First-principles data

When B at the Σ7 (321)[-111] symmetric tilt grain boundary in fcc Rh (1.23 solute atoms per nm²) is calculated with DFT-PBEsol (remark: the same calculation in r2SCAN missed its lab check), the impurity segregation energy at its preferred segregation site, relative to its preferred site in bulk rhodium (negative if bound) is -1.30 eV.